Computed values

Within hybrid DFT (HSE06), CaLa2O6Ti [R-3] is found to have a density of 5.639 g/cm³, a mean distance to the nearest neighbour of 2.075 Å, a lattice constant a of 5.851 Å, a lattice constant c of 13.76 Å and a mean distance from the Ca site to its 6 nearest neighbours of 2.290 Å.

LuSSeTl [P-6m2] was studied in r²SCAN+rVV10, where its volume equals 25.9 Å³/atom.

Within DFT-PBEsol, Mo2NbW [F-43m] (remark: without LO-TO splitting) is found to have a highest zone-center phonon of 248 cm-1.

Within DFT (r2SCAN), Al9Ca2La [R-3m] is found to have a formation energy of -0.35 eV/atom.